Li<sub>3</sub>CoO<sub>4</sub> (Cmmm, orthorhombic); DFT (r2SCAN) (remark: not the ground state); largest on-site spin moment 1.262 μ_B